DFT results

| formula | symmetry | method | wavenumber of the lowest-lying optical phonon at the Brillouin zone centre (negative if imaginary) [cm-1] |
|---|---|---|---|
| RbCaBrI2 | P21/m | MACE-MPA-0 (machine-learned potential) | 24.28 |
| orthorhombic SrZnOTe | Cmc21 | PBEsol | 32.83 |
| NaBeP | P4/nmm | PBEsol | 155.1 |
| orthorhombic ZrTa2C (zirconium tantalum carbide) | Cmmm | SevenNet-l3i5 (machine-learned potential) | 98.36 |
| tetragonal Zr-Ni-Ag compound Zr2Ni2Ag | P4/mbm | PET-OMat-S (machine-learned potential) | 74.17 |
| TaWMo2P4 | P3m1 | PBEsol | 109.3 |
| hexagonal Y-Au compound Y3Au5 | P-62m | PET-OMat-S (machine-learned potential) | 29.45 |
| monoclinic Sc2GaAlN4 (scandium gallium aluminum nitride) | C2/m | PBEsol | 146.4 |
| CaMnRuGe2 | I-4m2 | PET-OMat-S (machine-learned potential) | 104.2 |
| PdAu2In | I-4m2 | PBEsol | 84.16 |
| Cd3Hg2S4Te | Imm2 | PBEsol | 17.76 |
| orthorhombic Ca-Ni-Zn compound Ca2Ni2Zn | Immm | PBEsol | 122.7 |
| trigonal Co-Ni compound CoNi2 | P-3m1 | EAM (force field) | 118.8 |
| rhombohedral CuGePS | R3m | SevenNet-l3i5 (machine-learned potential) | 68.08 |
| orthorhombic Ga2Al3P3Sb2 | Imm2 | PBEsol | 57.15 |
| orthorhombic ordered Ga0.5Al0.5Sb | Pca21 | PET-OMat-S (machine-learned potential) | 52.65 |
| WPd4 | I4/m | PBEsol | 129.0 |
| hexagonal La-Pt-Pd-In compound LaPtPdIn | P-6m2 | PET-MAD-S 1.6 (machine-learned potential) | 48.08 |
| trigonal Co-Pd compound Co5Pd | P-3m1 | PET-OMat-S (machine-learned potential) | 66.27 |
| Cr2Fe | Fmmm | MEAM (force field) | 112.3 |
| Zr2RuGa3 | P63/mmc | PET-OMat-S (machine-learned potential) | 90.09 |
| triclinic Ag-In compound Ag13In2 | P-1 | PBEsol | 53.53 |
| tetragonal Cd2SnGeAs4 | I-42m | PET-OMat-S (machine-learned potential) | 41.70 |
| Mg3Y2Sc | P4/mmm | PBEsol | 90.41 |